* Q³ α-cristobalite SiO2(101) surface (4.9 SiOH nm⁻²), band of the C-H stretch of CH bonded to two C and Hf (10 modes per cell) at the reacting site before the step O-Hf(C5H5)2Cl* + H2O → O-Hf(C5H5)2(OH)* + HCl (earlier: HfCp2Cl2 binds at O-H and loses Cl as HCl), 1.6 nm² per periodic cell: DFT (PBEsol) (remark: such values missed their lab check in r2SCAN+rVV10) harmonic wavenumber (intensity-weighted mean) 3138 cm-1
* β-Si3N4(0001) with 6.0 OH and 6.0 NH per nm², band of the torsion of CH3 bonded to N (mixed with the skeletal bend at Hf bonded to three N and O; 3 modes per cell) at the reacting site after the step O-H* + Hf(NMe2)4 → O-Hf(NMe2)3* + HNMe2, 1.5 nm² cell: rev-vdW-DF2 (remark: such values missed their lab check in r2SCAN+rVV10; the product may have lower forms; less sure, as it couples to atoms that were held) harmonic wavenumber (intensity-weighted mean) 311 cm-1
* 2H-MoS2 [P63/mmc], C on S's site next to Se on S's site, 2H polytype, at the measured lattice, charge 0, C3v symmetry, local vibrational mode: the highest of 3, 2-fold degenerate: r2SCAN meta-GGA harmonic wavenumber 628 cm-1, harmonic wavenumber (from the fewer displacements used to compare functionals) 631 cm-1, harmonic wavenumber (¹³C in place of ¹²C at the defect's C) 605 cm-1
* bare Mo(110), band of the antisymmetric deformation of CH3 bonded to three Mo (mixed with the umbrella of CH3 bonded to three Mo; the lower in wavenumber of 2 such; one mode per cell) at the reacting site after the step GaMe3 → GaMe2* + Me*, 1.1 nm² cell: DFT (PBEsol) (remark: such values missed their lab check in r2SCAN+rVV10; the product may have lower forms) harmonic wavenumber 1220 cm-1
* H-passivated Si(100)-2×1 surface made up of H–Si–Si–H dimers, band of the C-C stretch of CH3 bonded to C (mixed with the C-C stretch of CH2 bonded to C and Si; one mode per cell) at the reacting site after the step Si-H* + Si(nPr)Cl3 → Si-Si(nPr)Cl2* + HCl, 1.2 nm² per periodic cell: DFT (PBEsol) (remark: the product may have lower forms) harmonic wavenumber 1029 cm-1
* bare InP(110), band of the antisymmetric Si-C stretch of CH3 bonded to Si (mixed with the rock of CH3 bonded to Si; one mode per cell) at the reacting site after the step SiMe3(NMe2) → SiMe3* + NMe2*, 1.5 nm² per periodic cell: rev-vdW-DF2 (remark: the product may have lower forms) harmonic wavenumber 670 cm-1
* adsorbate-free Ir(111), band of the rock of CH2 bonded to C and Zn (mixed with the rock of CH3 bonded to C; one mode per cell) at the reacting site after the step ZnEt2 → ZnEt* + Et*, 1.0 nm² per periodic cell: DFT (PBEsol) (remark: such values missed their lab check in r2SCAN+rVV10; the product may have lower forms) harmonic wavenumber 596 cm-1
* adsorbate-free Ru(0001), band of the umbrella of CH3 bonded to C (4 modes per cell) at the reacting site after the step SiH3(NiPr2) → SiH3* + NiPr2*, 1.0 nm² per periodic cell: r2SCAN+rVV10 (remark: such values missed their lab check in r2SCAN+rVV10; the product may have lower forms) harmonic wavenumber (intensity-weighted mean) 1374 cm-1, harmonic wavenumber with D in place of H 1037 cm-1